Calculated properties

compound  case  functional  remark  result
a-In–Ga–Zn–O with cation ratio In:Ga:Zn = 3:2:1  O atom (bonded to 3 In and 1 Zn at 2.01 to 2.23 Å), defect-free, quenched sample 2  LAK on r²SCAN geometries  such values missed their lab check; a learned potential made the glass  quadrupole coupling C_Q of ¹⁷O 3.77 MHz
HfO₂(1̄11) (monoclinic, hydroxylated, 2.3 terminal OH nm⁻² + 2.3 bridging OH nm⁻²)  C atom (bonded to 3 H and C) of intact adsorbed SiMe3(OEt), coverage 0.76 per nm²  r²SCAN ΔSCF on r²SCAN+rVV10 geometries  not checked against measurements  core-level C 1s binding-energy shift (relative to C bonded to 3 H and C in gaseous SiMe3(OEt)) -0.23 eV; initial-state part of the C 1s shift (relative to C bonded to 3 H and C in gaseous SiMe3(OEt)) 0.89 eV; final-state (screening) part of the C 1s shift (relative to C bonded to 3 H and C in gaseous SiMe3(OEt)) -1.12 eV